Simulation summary

When ordered MgCl1.5Br0.5 in #25 is calculated with rVV10, the Voigt–Reuss–Hill shear modulus is 7.43 GPa, the E_VRH is 19.67 GPa and the Voigt-Reuss-Hill Poisson ratio ν_VRH is 0.323.